Simulation summary

formula & system & theory & remark & activation barrier from the separately adsorbed reactants [eV] \\
\hline
the reaction tmeda* + O* → CH3N(CH3)CH2CHN(CH3)CH3* + OH* on Co(0001) & tmeda: tetramethylethylenediamine & RPBE//rev-vdW-DF2 & a lower path, on which other bonds change too, may exist & 1.60 \\
step in which adsorbed AlH(CH$_{3}$)$_{2}$ and adsorbed TiF$_{4}$ react to give adsorbed AlH(CH$_{3}$)$_{2}$F and adsorbed TiF$_{3}$ on Al-terminated Al$_{3}$Ti(110) & - & r²SCAN+rVV10//rev-vdW-DF2 & the same calculation in rev-vdW-DF2 missed its lab check & 1.07 \\